## Sr2MoWO8 [I-4m2]
r2SCAN meta-GGA results
ΔE_mix vs. I41/amd SrWO4 and I41/amd SrMoO4: 0.053 meV per atom